Calculated properties

At the TASK on r2SCAN+rVV10 geometries level, a shorted metal/ferroelectric/metal capacitor with a tetragonal PbTiO3 (001) film (space group P4mm) between a SrO-ended SrRuO3(001) bottom contact and a Pd(001) top contact (17 cation planes thick, ending in TiO2, cubic perovskite SrRuO3 and fcc Pd strained to fit the film, abrupt single-domain model, at the bottom electrode) (remark: the same calculation in r2SCAN+rVV10 missed its lab check; sensitive to spin; a band edge is near the Fermi level in r2SCAN+rVV10, so carriers may spill into the film; carriers spilled into the film in r2SCAN+rVV10, so barriers and fields reflect a pinned band edge, not the interface; includes any change in the interface's bonding) shows an n-type Schottky barrier for P away from the electrode relative to P toward it of 2.05 eV.

According to HSE06-D3(BJ)//r2SCAN+rVV10, the reaction ZrI3* + F* → Zr vacancy + ZrFI3(g) at a top Zr atom (originally bonded to 6 F; already out on the surface, 6.4 Å from its lattice site) on F-terminated m-ZrO2(-111) (18.0 F nm⁻²) (in a rebuilt form of the surface, 1.33 nm² cell) (remark: not checked against measurements; the surface has many rebuilt forms, and lower ones may exist; the surface is metastable, as it has a lower form) has an etch product desorption energy of 2.57 eV.

At the r2SCAN+rVV10//rev-vdW-DF2 level, Ta(CH3O)4N* + H* → Ta(CH3O)3N* + CH3OH* on the N-terminated ε-TaN(10-11) surface (remark: the same calculation in rev-vdW-DF2 missed its lab check; the saddle is only one stage's, and another may be higher; a lower path, on which other bonds change too, may exist; a much lower path may exist; DFT didn't follow the whole path) shows a transition-state energy relative to the separately adsorbed reactants of 2.06 eV.

According to DD-RSH-CAM, K on the Ga site (K_Ga) in ordered Ga0.875Al0.125As [F-43m] (an ordered alloy, on the 24g site with 4 As neighbours at a mean 2.46 Å) (remark: spin-orbit coupling matters here, and is left out) has an ε(0/-) − E_v of 0.56 eV, an E_c − ε(0/-) of 1.15 eV, an ε(-/2-) − E_v of 0.89 eV and an E_c − ε(-/2-) of 0.82 eV.

At the rev-vdW-DF2 level, SiH3Cl(ads) → SiH2Cl(ads) + H(ads) on MoSi2(112) (tetragonal, Si termination, I precoverage 5.6 nm⁻²) (1.24 nm² cell) (remark: this method missed its lab check on clean surfaces' barriers; the surface itself rearranges; the layer rearranges into a higher form than its reference, and a lower one may exist; the search may have missed a lower arrangement of the layer) shows an activation energy from the adsorbed reactant of 1.21 eV and an apparent activation barrier, referenced to the gas-phase reactant of 1.00 eV.

At the ωB97M-V//ωB97X-D3(BJ) level, the bimolecular metathesis of gaseous Si(CH3)3(N(CH3)2) and SiCl(CH3)3 to gaseous SiCl(CH3)2(N(CH3)2) and Si(CH3)4 (remark: not checked against measurements) shows a relative enthalpy ΔH of the singlet TS in step 2 of 2 at 298 K (separated reactants as zero) of 201.5 kJ mol⁻¹.

At the r2SCAN+rVV10 level, a freestanding HfO2 membrane with (111) faces and 10 cation layers, derived from the polar oIII polymorph (Pca2_1) (polar axis c, with 1 × (OH⁻ added on the positive face and H⁺ added on the negative face) per 45 Å² cell) (remark: not checked against measurements) shows a layer-averaged bond length for cation layer 7 (layer 1 at the positive polar face) of 2.131 Å, a layer-averaged bond length for cation layer 8 (layer 1 at the positive polar face) of 2.131 Å, a layer-averaged bond length for cation layer 9 (layer 1 at the positive polar face) of 2.130 Å and a layer-averaged bond length for cation layer 10 (layer 1 at the positive polar face) of 2.109 Å.

At the DD-PBE0 on HSE06 geometries level, the C–Mg complex (C_B–Mg_B) in c-boron nitride (charge +1, spin 1/2, about Cs symmetry, nucleus: Mg with 4 N at 1.83 to 1.85 Å, part of the defect, 1.85 Å from the atom with the most spin) shows a ²⁵Mg quadrupolar coupling constant C_Q of 12.6 MHz and a Voronoi spin population of the atom of 0.028 electrons.

According to rev-vdW-DF2, the band of the rock of GeH3 bonded to Ge (2 modes per cell) at the reacting site after the step Ge2H6(g) → GeH3* + GeH3* (at two bonded surface atoms (bare Si and bare Ge)) on Si(110) covered with hydrogen except at the reacting site (1.3 nm² cell) (remark: the product may have lower forms) has an intensity-weighted ⟨ν̃_harm⟩ of 446 cm-1.

According to B2GP-PLYP-D3(BJ)//ωB97X-D3(BJ), gaseous SeMe(NEt2) (name: (diethylamido)(methyl)selenium) (remark: not checked against measurements) has a vertical IE of 8.14 eV, an adiabatic electron affinity EA_ad (anion fragments into a weakly bound complex) of 0.09 eV and a VDE (anion optimizes to a loose complex of fragments) of 2.15 eV.

According to DFT-HSE06, B at an interstitial site (B_i) in diamond (carbon) (net spin 0 μB at charge +1 and 1 μB at charge 0, in a metastable form at charge +1) has an ε(+/0) − E_v of 1.17 eV and an E_c − ε(+/0) of 4.13 eV.

According to r2SCAN + one-dimensional multiphonon theory with HSE06 coupling, Cu on Ti's site in tetragonal SrTiO3 [I4/mcm] (net spin 2 μB at charge -1 and 1 μB at charge -2) (remark: depends on the cell's size; may include a distortion of the host itself; other routes probably dominate; such values missed their lab check badly, and real capture can be far faster) has a direct NMP hole capture cross section, 300 K, charge state -2 of 4e-15 cm².

At the RPBE ΔSCF on r2SCAN+rVV10 geometries level, an N atom (bonded to 2 C and Si; N-C 1.46 to 1.47 Å, N-Si 1.72 Å) of intact adsorbed SiH2(NEt2)2 on H-covered Ru(0001) (θ = 1 ML, fcc sites) (coverage 0.63 per nm²) (remark: its lab check passed, but had no case like this; at best metastable, as a reacted form is lower) shows a N 1s binding energy (referenced to the Fermi level, calibrated to one measured line) of 398.05 eV.

At the DD-RSH-CAM level, Al on the Bi site in rhombohedral dibismuth triselenide [R-3m] shows a nearest-neighbor Al-Se distance (charge state 0) of 2.56 Å and an Al dopant offset from the lattice site at q = 0 of 0.23 Å.

At the DFT-r2SCAN level, an O atom (bonded to 2 Ga and 2 Zn; 3.06 Å from the defect) at an O vacancy with one H 3.6 Å away (charge -1; as H on metal; the missing O was bonded to 4 Zn; the metals nearest to the vacant site are Zn at 1.6 Å, In at 1.6 Å, Zn at 1.9 Å, Zn at 3.3 Å and Zn at 3.5 Å) in non-crystalline In–Ga–Zn oxide with [In]:[Ga]:[Zn] = 1:3:6 (remark: not checked against measurements; a learned potential made the glass; metals trap two of the electrons, and in HSE06 such forms are almost never as stable as charge +1; without the cell's charged background, about 0.2 eV higher per unit of positive charge; with the core hole its sign may differ) shows an initial-state O 1s core-level binding energy shift relative to the O average in the defect-free film of 0.40 eV and an initial-state O 1s core-level binding energy shift relative to the same atom in the defect-free structure of 0.04 eV.

At the r2SCAN+rVV10 level, the band of the rock of CH3 bonded to C (mixed with the C-C stretch of CH3 bonded to C; symmetric N-C stretch of CH2 bonded to C and N; the 3rd highest in wavenumber of 7 such; one mode per cell) at the reacting site after the step O-H* + Hf(NEt2)4 → O-Hf(NEt2)3* + HNEt2 on α-cristobalite SiO2(101) slab bearing 4.9 single silanols (≡Si-OH) per square nanometer of surface (1.6 nm² cell) (remark: the product may have lower forms) shows a relative weight of the specified vibration in the band of 23 %.

According to DFT-r2SCAN, an O atom (bonded to 3 Ga; 2.80 Å from the defect) at an O vacancy (charge 0; the missing O was bonded to 3 Ga; nearest metals Ga at 1.5 Å, Ga at 1.7 Å, Ga at 1.9 Å, Ga at 3.6 Å and Ga at 3.6 Å) in amorphous oxide of In and Ga in the atomic ratio 1:5 (remark: such values missed their lab check; a learned potential made the glass) has a ¹⁷O QCC (C_Q) of 5.65 MHz and a η (EFG) of 0.40.

At the PBEsol on rescaled r2SCAN geometries level, a free-standing 0.43 nm diameter [2-1-10] nanowire of Al3Ir [P6_3/mmc] (4 atoms per repeat, as Al3Ir, 300 K, current along the wire) (remark: not checked against measurements; run without spin, though it may be magnetic) shows a ballistic Landauer conductance at μ − E_F = -0.2 eV of 1.01 G₀, a ballistic Landauer conductance at μ − E_F = -0.1 eV of 1.11 G₀, a ballistic Landauer conductance at μ − E_F = +0.1 eV of 1.95 G₀ and a ballistic Landauer conductance at μ − E_F = +0.2 eV of 1.87 G₀.

According to DFT-r2SCAN, an O atom (bonded to 4 In; to 4 In and 1 Zn without the defect; 3.13 Å from the defect) at interstitial H (charge -1; as H on metal; nearest metals In at 1.8 Å, Zn at 2.2 Å, Zn at 2.5 Å, In at 2.7 Å and In at 3.0 Å) in amorphous oxide of In and Zn in the atomic ratio 2:1 (remark: such values missed their lab check; a learned potential made the glass; usually not the lowest form at this charge; includes a lasting rearrangement of the glass; the sign means little, as η is near 1) has a ¹⁷O QCC (C_Q) of 1.71 MHz and a η (EFG) of 0.97.

At the DFT-HSE06 level, Ca on Ga's site next to interstitial H in β-Ga2O3 [C2/m] (charge +1, spin 1/2, on the Ga site with 6 O at a mean 2.00 Å, about C1 symmetry, nucleus: Ga with 6 O at 1.94 to 2.07 Å, 4.39 Å from the atom with the most spin) shows a ⁶⁹Ga nuclear quadrupole coupling eQV_zz/h of 12.8 MHz, a quadrupole asymmetry parameter of 0.38, a Voronoi spin population of the atom of 0.000 electrons and a d-orbital spin population in the atom's PAW sphere of 0.001 electrons.

At the DFT-r2SCAN level, the O atom (of those within 4 Å) whose 1s level changes most at interstitial H (charge -1) in amorphous In-Ga-Zn oxide (In:Ga:Zn = 2:1:3) (remark: such values missed their lab check; a learned potential made the glass; some sites aren't minima in HSE06; some sites include a lasting rearrangement of the glass; most sites probably have a lower form) shows an average absolute ¹⁷O quadrupole coupling constant C_Q for 28 sites of 3.69 MHz, a lowest absolute value of C_Q(¹⁷O) across 28 sites of 0.91 MHz, a max abs(C_Q) of ¹⁷O over 28 sites of 5.85 MHz, a ¹⁷O NQCC (C_Q) magnitude scatter (1σ, N = 28 sites) of 1.23 MHz, a mean magnitude of the ¹⁷O quadrupolar coupling constant C_Q over the 3 sites coordinated by 1 Ga and 3 Zn of 2.94 MHz and a mean magnitude of the ¹⁷O quadrupolar coupling constant C_Q over the 3 sites coordinated by 2 In and 1 Ga of 4.77 MHz.

At the DFT-HSE06 level, B on the Ga site (B_Ga) in ordered Ga0.125Al0.875N [Cm] (an ordered alloy) shows a most positive thermodynamically stable charge state of 1 e and a minimum stable charge state of 0.00 e.

According to RPBE on r2SCAN geometries, one impact of a neutral 25 eV Ar atom on initially bare TiN(100), after adding 8.4 Cl per nm² (incident along the normal, on a line that passes 1.36 Å from Cl 2.2 Å above the top and 1.01 Å from N 0.3 Å below the top, slab at 0 K) (remark: not checked against measurements; one trajectory, not a mean) has a net impact-induced energy change after slab relaxation, counting departed species at rest and taking the unimpacted slab plus free projectile as zero of 1.00 eV.

According to BEEF-vdW on rev-vdW-DF2 geometries, an ordered monolayer of the phosphonic acid C10H6F17O3P (R-PO(OH)2 → RPO3* + H2, R = 1H,1H,2H,2H-perfluorodecyl) on clean cobalt (0001) surface (remark: not checked against measurements; a small difference, which magnifies errors) has a reaction energy per additional molecule as coverage goes from 2.72 to 3.17 nm⁻² (negative if favourable) of -1.1 eV and a reaction energy per additional molecule as coverage goes from 3.17 to 3.81 nm⁻² (negative if favourable) of -2.0 eV.

At the G0W0@ωB97X-D3(BJ)//ωB97X-D3(BJ) level, gaseous SnCl2(OH2) (name: aquadichlorotin) (remark: not checked against measurements) shows a binding energy of occupied level 8, counted from the highest, with levels of like energy grouped of 15.9 eV, a binding energy of occupied level 9, counted from the highest, with levels of like energy grouped of 17.0 eV, a binding energy of occupied level 10, counted from the highest, with levels of like energy grouped of 20.4 eV, a binding energy of occupied level 11, counted from the highest, with levels of like energy grouped of 24.2 eV and a binding energy of occupied level 12, counted from the highest, with levels of like energy grouped of 34.0 eV.

At the BEEF-vdW on rev-vdW-DF2 geometries level, an ordered monolayer of the phosphonic acid C18H39O3P (R-PO(OH)2 → RPO3H* + ½ H2, R = octadecyl) on clean platinum (111) surface (3.75 molecules per nm², 1 per cell) (remark: this kind of calculation missed its lab check; such changes were mostly too negative) shows a work function shift relative to the uncoated surface of -1.60 eV.

According to LAK on r2SCAN geometries, a Zn atom (neighbours O at 1.90, 2.01, 2.06 and 2.11 Å; nearest metal Ga at 2.73 Å; 2.24 Å from the defect) at an O vacancy (charge +1; the missing O was bonded to 2 Ga and 1 Zn; nearest metals Ga at 1.9 Å, Zn at 2.2 Å, Ga at 2.7 Å, Ga at 3.1 Å and Ga at 3.3 Å) in amorphous oxide of Ga and Zn in the atomic ratio 2:1 (remark: a learned potential made the glass; this form is never the stable one in HSE06) has an integrated s spin density within the atom's PAW sphere of 0.002 electrons, a p-electron spin moment of the atom within its PAW sphere of 0.002 electrons and a d-projected spin population within the atomic PAW sphere of 0.006 electrons.

According to DFT-r2SCAN, Re on the Al site (Re_Al) in wurtzite aluminum nitride [P6_3mc] (net spin 0 μB at charge 0 and 1 μB at charge -1, in a metastable form at charge -1) (remark: such values missed their lab check) has an E(q = 0, R_eq of q = -1) − E(q = 0, R_eq of q = 0) of 0.75 eV, a Huang–Rhys factor on the q = 0 potential energy surface, starting from the q = -1 structure of 13, an effective phonon energy ħΩ in charge state 0, along the 0/-1 configuration coordinate of 47 meV, an E(q = -1, R_eq of q = 0) − E(q = -1, R_eq of q = -1) of 0.67 eV, a Huang–Rhys factor on the q = -1 potential energy surface, starting from the q = 0 structure of 13 and an effective phonon energy ħΩ in charge state -1, along the 0/-1 configuration coordinate of 42 meV.

At the r2SCAN+rVV10 level, a 4-atom ruthenium cluster on the bare (110) surface of rutile TiO2 (lowest form found, unreacted with the surface) (remark: this method missed its lab check; the intact adatom is only metastable; depends on the slab's thickness) shows an E_b = [n E_adatom/slab − E_cluster/slab − (n − 1) E_slab]/n of 1.48 eV and an energy required to detach a single atom from the cluster onto the bare surface as an isolated adatom of 2.10 eV.

According to r2SCAN with half a core hole, an O atom (neighbours Zn at 2.07 Å (which has 4 O), In at 2.16 Å (5 O), In at 2.19 Å (6 O), In at 2.33 Å (6 O)) in amorphous In-Zn oxide (In:Zn = 5:1) (defect-free, quenched sample 3, 1 eV broadening, energy scale calibrated to ZnO's measured peak) (remark: not checked against measurements; a learned potential made the glass) has a X-ray absorption cross-section σ at O K-edge peak 1 of 2 of 1.14 Mb and an oxygen K-edge photoabsorption cross section at peak 2 of 2 of 0.99 Mb.

According to ωB97M-V//ωB97X-D3(BJ), the reactant complex of the gas-phase ligand exchange Ru(MeCp)2 + Al(CH3)3 → Ru(MeCp)(CH3) + Al(MeCp)(CH3)2 (singlet) (remark: not checked against measurements) has a 298 K enthalpy referenced to the isolated reactants of -28.1 kJ mol⁻¹.

At the r2SCAN+rVV10 level, antipolar orthorhombic (Pbca) ZrO2 with Sr on 3.12% of the cation sites and Mo on 3.12% of the cation sites (stress-free, one quasi-random Zr30SrMoO64 cell) (remark: not checked against measurements) shows a smallest of the three pseudocubic lattice parameters of 5.043 Å, a middle pseudocubic lattice parameter of 5.096 Å and a longest pseudocubic lattice parameter of 5.266 Å.